Computed values

r2SCAN+rVV10 run on a-HfO2 with a surface OH coverage of 6.7 per nm², reaction acetone → acetone* (bound by its C and its O), 1.19 nm² supercell (remark: not checked against measurements; one patch of a glass that a learned potential made) finished: reaction energy (from the separated reactants to the adsorbed products) = -0.65 eV